tetragonal Ir4Si10Y5 [P4/mbm, no. 127] | r²SCAN | average Y Bader charge 1.71 e | average Ir Bader charge -2.08 e | average Si Bader charge -0.02 e
Li8OBr3Cl3 [R-3m] | r²SCAN | average Li Bader charge 0.90 e | average O Bader charge -1.74 e | average Br Bader charge -0.90 e | average Cl Bader charge -0.93 e
Zr6Zn23Si [Fm-3m] | r²SCAN | average Zr Bader charge 1.42 e | average Zn Bader charge -0.29 e | average Si Bader charge -1.81 e
gamma-MnO(OH) [P21/c] | r2SCAN+U | average Mn Bader charge 1.84 e | average O Bader charge -1.24 e | average H Bader charge 0.63 e
monoclinic Au4Ba5 [P21/c, no. 14] | r²SCAN | average Ba Bader charge 1.14 e | average Au Bader charge -1.43 e
LaAc(BO3)2 [C2/c] | r²SCAN | average La Bader charge 2.26 e | average Ac Bader charge 2.39 e | average B Bader charge 2.40 e | average O Bader charge -1.57 e
RbCaPbF7 [Cmcm] | r²SCAN | average Rb Bader charge 0.93 e | average Ca Bader charge 1.70 e | average Pb Bader charge 2.53 e | average F Bader charge -0.74 e
monoclinic AgGaSeTe [Cc, no. 9] | r2SCAN+rVV10 | average Ag Bader charge 0.24 e | average Ga Bader charge 0.90 e | average Te Bader charge -0.44 e | average Se Bader charge -0.71 e
monoclinic Ag3GaMg6 [P21/m, no. 11] | r²SCAN | average Mg Bader charge 1.45 e | average Ag Bader charge -2.12 e | average Ga Bader charge -2.33 e
La3Rh3Ga [Cmcm] | r²SCAN | average La Bader charge 1.30 e | average Rh Bader charge -1.29 e | average Ga Bader charge -0.03 e
Ba2CaPd3Bi4 [P-4m2] | r2SCAN+rVV10 | average Ba Bader charge 1.28 e | average Ca Bader charge 1.34 e | average Pd Bader charge -0.69 e | average Bi Bader charge -0.46 e
trigonal Be2Cl8Cs3Na [P-3m1, no. 164] | r2SCAN+rVV10 | average Cs Bader charge 0.88 e | average Na Bader charge 0.88 e | average Be Bader charge 1.73 e | average Cl Bader charge -0.87 e